At the r2SCAN level, YTiGe (space group I4/mmm) shows an electronic DOS at the Fermi energy of 0.45 per eV per atom.
At the r2SCAN level, SrRhZnGe2 (space group I-4m2) shows a mean Bader basin volume V_Bader of Sr of 18.1 Å3, a mean Bader basin volume V_Bader of Rh of 21.4 Å3, a mean Bader basin volume V_Bader of Zn of 14.9 Å3 and a mean Bader basin volume V_Bader of Ge of 21.3 Å3.